Simulation summary

* a-InGaZnO (In:Ga:Zn = 4:1:1), Ga atom (bonded to 4 O; 3.67 Å from the defect) at interstitial H (charge -1; as a hydroxyl; nearest metals In at 2.5 Å, In at 2.5 Å, Zn at 2.5 Å, In at 2.8 Å and In at 3.0 Å): r2SCAN (remark: such values missed their lab check; a learned potential made the glass; metals trap two of the electrons, and in HSE06 such forms are almost never as stable as charge +1; includes a lasting rearrangement of the glass) ⁷¹Ga quadrupolar coupling constant C_Q 20.9 MHz, asymmetry parameter η of the electric field gradient tensor 0.64
* amorphous oxide of Ga and Zn in the atomic ratio 1:1, Ga atom (bonded to 4 O at 1.82 to 1.88 Å) (the lower in coupling of 2 such), melt-quench model no. 7, without defects: r2SCAN (remark: such values missed their lab check; a learned potential made the glass) ⁷¹Ga quadrupolar coupling constant C_Q -13.5 MHz, asymmetry parameter η of the electric field gradient tensor 0.55
* amorphous oxide of Ga and Zn in the atomic ratio 2:1, Ga atom (bonded to 4 O; to 5 O without the defect; 2.28 Å from the defect) at an O vacancy (charge 0; the missing O was bonded to 2 Ga and 1 Zn; nearest metals Ga at 1.6 Å, Zn at 1.8 Å, Ga at 2.3 Å, Ga at 2.5 Å and Zn at 3.4 Å): HSE06 on r²SCAN geometries (remark: such values missed their lab check; a learned potential made the glass; the sign means little, as η is near 1) ⁷¹Ga quadrupolar coupling constant C_Q 22.0 MHz
* amorphous Ga-Zn oxide (Ga:Zn = 1:2), Ga atom (bonded to 4 O at 1.82 to 1.95 Å), defect-free, quenched sample 6: HSE06 on r²SCAN geometries (remark: such values missed their lab check; a learned potential made the glass) ⁷¹Ga quadrupolar coupling constant C_Q 22.4 MHz
* amorphous Ga-Zn oxide (Ga:Zn = 5:1), Ga atom (bonded to 4 O; 2.87 Å from the defect) at an O vacancy (charge +2; the missing O was bonded to 3 Ga; nearest metals Ga at 1.9 Å, Ga at 2.8 Å, Ga at 2.9 Å, Ga at 3.1 Å and Ga at 3.6 Å): r2SCAN (remark: such values missed their lab check; a learned potential made the glass; includes a lasting rearrangement of the glass) ⁷¹Ga quadrupolar coupling constant C_Q -28.8 MHz, asymmetry parameter η of the electric field gradient tensor 0.56
* amorphous-phase Ga$_{2}$O$_{3}$, Ga atom (bonded to 4 O at 1.85 to 1.90 Å), melt-quench model no. 8, without defects: r2SCAN (remark: such values missed their lab check; a learned potential made the glass) ⁷¹Ga quadrupolar coupling constant C_Q -10.5 MHz, asymmetry parameter η of the electric field gradient tensor 0.83
* amorphous oxide of In and Ga in the atomic ratio 1:2, Ga atom (bonded to 4 O at 1.82 to 1.90 Å), melt-quench model no. 3, without defects: r2SCAN (remark: such values missed their lab check; a learned potential made the glass) ⁷¹Ga quadrupolar coupling constant C_Q 10.8 MHz, asymmetry parameter η of the electric field gradient tensor 0.63
* a-InGaZnO (In:Ga:Zn = 1:1:2), Ga atom (with a share of the trapped electrons; neighbours O at 1.84, 1.90 and 2.03 Å; nearest metal Zn at 2.56 Å; 1.59 Å from the defect) at an O vacancy (charge 0; the missing O was bonded to 2 In, 1 Ga and 1 Zn; nearest metals Ga at 1.6 Å, In at 1.9 Å, Zn at 2.3 Å, In at 2.7 Å and Ga at 3.0 Å): r2SCAN (remark: such values missed their lab check; a learned potential made the glass; includes a lasting rearrangement of the glass) ⁷¹Ga quadrupolar coupling constant C_Q 22.6 MHz, asymmetry parameter η of the electric field gradient tensor 0.62
* amorphous oxide of In and Ga in the atomic ratio 1:5, Ga atom (bonded to 4 O at 1.81 to 1.90 Å), melt-quench model no. 7, without defects: r2SCAN (remark: such values missed their lab check; a learned potential made the glass) ⁷¹Ga quadrupolar coupling constant C_Q 15.5 MHz, asymmetry parameter η of the electric field gradient tensor 0.78
* a-InGaZnO (In:Ga:Zn = 3:2:1), Ga atom (bonded to 5 O; 3.26 Å from the defect) at an O vacancy with one H 6.8 Å away (charge +1; as H on metal; the missing O was bonded to 2 In, 1 Ga and 1 Zn; the metals nearest to the vacant site are Zn at 1.9 Å, In at 1.9 Å, Ga at 2.3 Å, In at 2.5 Å and In at 3.4 Å): LAK on r²SCAN geometries (remark: such values missed their lab check; a learned potential made the glass; includes a lasting rearrangement of the glass) ⁷¹Ga quadrupolar coupling constant C_Q 10.0 MHz
* a-InGaZnO (In:Ga:Zn = 1:4:1), Ga atom (bonded to 4 O; 3.17 Å from the defect) at interstitial H (charge +1; as a hydroxyl; nearest metals Ga at 2.3 Å, Ga at 2.6 Å, In at 2.7 Å, Zn at 3.0 Å and Ga at 3.2 Å): r2SCAN (remark: such values missed their lab check; a learned potential made the glass) ⁷¹Ga quadrupolar coupling constant C_Q -17.3 MHz, asymmetry parameter η of the electric field gradient tensor 0.83
* a-InGaZnO (In:Ga:Zn = 2:3:1), Ga atom (bonded to 4 O; 3.31 Å from the defect) at an O vacancy (charge +2; the missing O was bonded to 2 In, 1 Ga and 1 Zn; nearest metals In at 2.1 Å, Ga at 2.2 Å, In at 2.3 Å, Zn at 2.6 Å and In at 3.2 Å): LAK on r²SCAN geometries (remark: such values missed their lab check; a learned potential made the glass) ⁷¹Ga quadrupolar coupling constant C_Q -12.5 MHz
* a-InGaZnO (In:Ga:Zn = 3:1:1), Ga atom (bonded to 4 O; to 5 O without the defect; 3.91 Å from the defect) at an O vacancy (charge 0; the missing O was bonded to 2 In and 2 Zn; nearest metals In at 1.6 Å, In at 1.8 Å, Zn at 2.3 Å, Zn at 2.5 Å and Zn at 3.2 Å): HSE06 on r²SCAN geometries (remark: such values missed their lab check; a learned potential made the glass; includes a lasting rearrangement of the glass) ⁷¹Ga quadrupolar coupling constant C_Q -28.1 MHz
* amorphous In-Ga oxide (In:Ga = 1:1), Ga atom (bonded to 4 O at 1.86 to 1.90 Å), defect-free, quenched sample 8: r2SCAN (remark: such values missed their lab check; a learned potential made the glass) ⁷¹Ga quadrupolar coupling constant C_Q -12.8 MHz, asymmetry parameter η of the electric field gradient tensor 0.70
* amorphous In-Ga oxide (In:Ga = 2:1), Ga atom (bonded to 4 O; 3.48 Å from the defect) at interstitial H (charge -1; as H on metal; nearest metals Ga at 1.6 Å, In at 2.5 Å, In at 2.8 Å, In at 3.0 Å and Ga at 3.2 Å): LAK on r²SCAN geometries (remark: such values missed their lab check; a learned potential made the glass; usually not the lowest form at this charge) ⁷¹Ga quadrupolar coupling constant C_Q -20.9 MHz
* a-InGaZnO (In:Ga:Zn = 1:3:6), Ga atom (bonded to 4 O; 3.36 Å from the defect) at interstitial H (charge -1; as H on metal; nearest metals Zn at 1.6 Å, Zn at 1.8 Å, Zn at 2.6 Å, Ga at 2.9 Å and Ga at 3.4 Å): HSE06 on r²SCAN geometries (remark: such values missed their lab check; a learned potential made the glass; usually not the lowest form at this charge; includes a lasting rearrangement of the glass) ⁷¹Ga quadrupolar coupling constant C_Q -11.1 MHz
* a-InGaZnO (In:Ga:Zn = 1:1:4), Ga atom (bonded to 4 O; 2.73 Å from the defect) at an O vacancy (charge +2; the missing O was bonded to 1 In, 1 Ga and 2 Zn; nearest metals Zn at 2.6 Å, In at 2.6 Å, Ga at 2.7 Å, Zn at 2.8 Å and Ga at 3.2 Å): HSE06 on r²SCAN geometries (remark: such values missed their lab check; a learned potential made the glass) ⁷¹Ga quadrupolar coupling constant C_Q 18.5 MHz
* amorphous oxide of In and Ga in the atomic ratio 3:1, Ga atom (bonded to 5 O; 2.56 Å from the defect) at interstitial H (charge -1; as H on metal; nearest metals Ga at 1.7 Å, In at 2.0 Å, Ga at 2.6 Å, In at 3.6 Å and Ga at 3.7 Å): r2SCAN (remark: such values missed their lab check; a learned potential made the glass; usually not the lowest form at this charge) ⁷¹Ga quadrupolar coupling constant C_Q -26.8 MHz, asymmetry parameter η of the electric field gradient tensor 0.61
* a-InGaZnO (In:Ga:Zn = 10:1:1), Ga atom (with a share of the trapped electrons; neighbours O at 1.87, 1.88 and 1.89 Å; nearest metal In at 2.76 Å; 1.61 Å from the defect) at an O vacancy with one H 2.5 Å away (charge -1; as H on metal; the missing O was bonded to 2 In and 1 Ga; the metals nearest to the vacant site are In at 1.4 Å, Ga at 1.6 Å, In at 2.2 Å, In at 3.2 Å and In at 3.5 Å): HSE06 on r²SCAN geometries (remark: such values missed their lab check; a learned potential made the glass; metals trap two of the electrons, and in HSE06 such forms are almost never as stable as charge +1) ⁷¹Ga quadrupolar coupling constant C_Q -14.5 MHz, asymmetry parameter η of the electric field gradient tensor 0.56